{"formula": "Si2OCl2", "sg": "C2/m", "xc": "r2SCAN+D4", "magnetic moment [μB/atom]": 0.00}
{"formula": "Nb3In", "sg": "Fm-3m, no. 225", "xc": "r²SCAN", "magnetic moment [μB/atom]": 0.00}
{"formula": "CaSnPBr", "sg": "R3m, no. 160", "xc": "r2SCAN+rVV10", "magnetic moment [μB/atom]": 0.00}
{"formula": "LaNiPb", "sg": "I41md", "xc": "r²SCAN", "magnetic moment [μB/atom]": 0.00}
{"formula": "Li3Pt2Ag", "sg": "P-3m1, no. 164", "xc": "r²SCAN", "magnetic moment [μB/atom]": 0.00}
{"formula": "bixbyite Y2O3", "xc": "r²SCAN", "magnetic moment [μB/atom]": 0.00}
{"formula": "NaNb3S6", "sg": "P-31m", "xc": "r²SCAN", "remark": "the magnetic order is undecided", "magnetic moment [μB/atom]": 0.03}
{"formula": "Li3PH(BH4)", "sg": "Cm, no. 8", "xc": "r2SCAN+rVV10", "magnetic moment [μB/atom]": 0.00}